Calculated properties

clean W(110), reaction [C2H3O2]* + MoOCl4 → Cl* + [C2H3O2]MoOCl3* at a full inhibitor layer of acetic acid (bound by AcOH → C2H3O2* + ½ H2; 7.4 per nm²), supercell area 1.48 nm², p$_{gas}$ = 10 Pa by transition-state theory on rev-vdW-DF2//r2SCAN+rVV10 (remark: not checked against measurements; each molecule is taken to wait as the bound ion; from a constrained structure, not a true saddle; its electronic state is in doubt; the adsorbed precursor is ionized, so this holds only at about one per cell; the final products' energy is unknown; with estimated vibrations) => log10 of the net rate per site in s⁻¹ at 250 °C, ignoring competing reactions -30.3, log10 of the net rate per site in s⁻¹ at 400 °C, ignoring competing reactions -21.1, log10 of the net rate per site in s⁻¹ at 550 °C, ignoring competing reactions -17.0
interstitial B at the (211) twin boundary in θ-CuAl2, with 1.36 solute atoms per square nanometre by PBEsol + Landauer transport (remark: the same calculation in r2SCAN missed its lab check on pure metals' clean boundaries; may include another fault beside the boundary; may not be converged) => excess specific resistance relative to the clean boundary 0.070 fΩ m², RA product 0.937 fΩ m², mean reflection coefficient for electrons 48.0 %, Landauer conductance divided by cross-sectional area 0.5126 ×10¹⁵ S/m²
the aqueous equilibrium [Ge(C4H4O6)(OH)2(H2O)] + H2O ⇌ [Ge(C4H4O6)(OH)3(H2O)]⁻ + H⁺, ligand, in any protonation state: L-tartrate by DLPNO-CCSD(T)/CBS//B3LYP-D4 plus ωB97M-V/SMD solvation with no outer waters and a literature proton hydration energy (remark: the same calculation in ωB97M-V/SMD missed its lab check; the method's mean absolute error on like measurements is 4.4 log units) => −log K$_{a}$ at 25 °C 5.3
gaseous ZrFCl, name: chlorofluorozirconium by B2GP-PLYP-D3(BJ)//ωB97X-D3(BJ) (remark: not checked against measurements; a ground state's spin is unsure) => AEA 1.30 eV, vertical detachment energy (VDE) of the anion 1.37 eV
Al$_{2}$Ti [Cmmm], with lattice parameters ordered a < b by DFT-r2SCAN (remark: not checked against measurements) => ballistic conductance per unit area across the (111) plane 0.418 ×10¹⁵ S/m², orientation-averaged ballistic conductance per unit area 0.400 ×10¹⁵ S/m²
the gas-phase reaction TaF → Ta + F by ωB97M-V//PBE0-D3(BJ) (remark: spin-orbit coupling is treated only roughly) => reaction enthalpy for bond cleavage at 298 K 553.9 kJ mol⁻¹, reaction Gibbs free energy at 298 K and 1 bar 523 kJ mol⁻¹, reaction Gibbs free energy at 500 K and 1 bar 501 kJ mol⁻¹, reaction Gibbs free energy at 700 K and 1 bar 479 kJ mol⁻¹
YAl$_{3}$N$_{4}$ [Cm], Cu dopant on an Al site, ordered alloy, Wyckoff position 2a, coordinated by 4 N at an average distance of 1.96 Å by r2SCAN with HSE06 band edges (remark: a charge may not be stable; the carriers may be the host's own; this method missed its lab check) => highest stable defect charge state 4 e
Zr$_{3}$Pd$_{4}$ [R$\bar{3}$], r2SCAN-relaxed structure by r2SCAN + Boltzmann transport with a constant mean free path (remark: not checked against measurements) => transverse Lorentz-force magnetoresistance Δρ/ρ (mean over three axes, B × MFP = 100 T nm) 3.0 %, transverse Lorentz-force magnetoresistance Δρ/ρ (mean over three axes, B × MFP = 1000 T nm) 65 %, orbital magnetoresistance with field parallel to current (average of three axes, B times mean free path = 100 T nm) 1.7 %, orbital magnetoresistance with field parallel to current (average of three axes, B times mean free path = 1000 T nm) 32 %
CSL Σ3 asymmetric tilt grain boundary (55$\bar{1}$)/(117), common axis [1$\bar{1}$0], in fcc aluminum by RPBE (remark: the same calculation in r2SCAN missed its lab check) => excess energy of the grain boundary per unit area 0.298 J/m2
am-Ga$_{2}$O$_{3}$, Ga atom (bonded to 6 O; 3.88 Å from the defect) at an O vacancy holding one H (charge -1; as H on metal; the missing O was bonded to 3 Ga; nearest metals Ga at 1.6 Å, Ga at 1.6 Å, Ga at 2.1 Å, Ga at 3.3 Å and Ga at 3.4 Å) by HSE06 on r2SCAN geometries (remark: such values missed their lab check; a learned potential made the glass; metals trap two of the electrons, and in HSE06 such forms are almost never as stable as charge +1) => ⁷¹Ga NMR quadrupolar coupling parameter C_Q -13.2 MHz
C$_{2}$H$_{4}$* dissociation to CH$_{2}$CH* + H* on C/Ir(111) with 3.9 C atoms/nm², slab area 1.03 × 10⁻¹⁴ cm² per cell by harmonic transition-state theory on optB88-vdW//rev-vdW-DF2 (remark: the same calculation in rev-vdW-DF2 missed its lab check on clean surfaces' barriers; the search may have missed a lower arrangement of the layer; any barrier to entering the layer is left out) => log₁₀ of the reaction probability per gas-surface collision at 300 °C, without blocking by the layer -0.1
hydroxylated ($\bar{1}$11) face of monoclinic-phase HfO$_{2}$ bearing 2.3 terminal and 2.3 bridging OH groups per square nanometer, Cl atom (in ClHHfO; bonded to Hf) of the adsorbed product of the step (O)2HfCl2* + H2O → (O)2HfCl(OH)* + HCl (earlier: HfCl4 binds at O-H and loses Cl as HCl, then the grafted group loses Cl as HCl to another O-H), θ = 0.76 nm⁻² by r2SCAN on r2SCAN+rVV10 geometries (remark: the product may have lower forms) => ground-state q$_{Bader}$(Cl) -0.67 e, Bader charge of Cl with the core hole (hole charge included) 0.10 e, change in adsorbate Bader electron population from the ground state to the core-hole state (overestimates electron transfer) 0.24